Simulation summary

Crystal  Space group  System  Functional  Minimum optical phonon frequency ω_min at the Γ point (imaginary modes negative) [1/cm]  Direction-averaged optical dielectric constant  Directionally averaged long-wavelength refractive index  Birefringence (n_e − n_o)
rhombohedral KFrI2  R-3m  under biaxial strain of +3% in the (0001) plane, other dimensions fixed  DFT (r2SCAN)  41.23  2.646  1.627  0.009